Computed values

With HSE06 (relaxed in HSE06), we obtain for a single F-for-O substitution in amorphous-phase InGaZnO4 (Fermi level at the conduction-band minimum, relative to ½F2 and ½O2) (remark: a learned potential made the glass; not checked against measurements; some sites trap no further electrons) a standard deviation of the formation energy over sites, charge state +1 of 0.32 eV.